DFT results

When Zr3Cu2 (space group I4/mmm, no. 139) is calculated with hybrid DFT (HSE06), the computed E_gap is 0.00 eV.